Calculated properties

compound & symmetry & case & functional & remark & theoretical E_g (direct) [eV] \\
\hline
HfRuIrAl & F-43m & - & HSEsol & - & 0.636 \\
ordered Ga0.5Al0.5N & R-3m & +2.25% uniaxial strain along [0001], other dimensions held & HSE06 hybrid DFT & - & 3.706 \\
NaTl3Br4 & Cmmm & +3% uniaxial strain along [010] & DFT-LDA & - & 1.949 \\
CdZn4Se2Te3 & R3m & +2% uniaxial strain along [1-100] & GGA-PBEsol & doubtful: the gap is so narrow that the bands may be crossed or inverted & 0.134 \\